Computed values

Task: estimate the DFT (LDA) result for the (001) face of monoclinic ordered Ga0.75Al0.25N (Pm).
Answer: surface energy per unit area 2.0 J/m^2

Task: estimate the DFT-r2SCAN result for the (11-22) face of hexagonal Ho5Tl4 (P63/mcm).
Answer: surface energy per unit area 1.0 J/m^2